Computed values

TaMoO₅ in Pmma, No. 51 was studied in DFT (r2SCAN), where its volume equals 12.3 Å³ per atom.

FeIr₆Cu in P4/mmm, No. 123 (fixed FePt₆Cu cell) was studied in DFT (LDA), where its theoretical band gap equals 0.00 eV.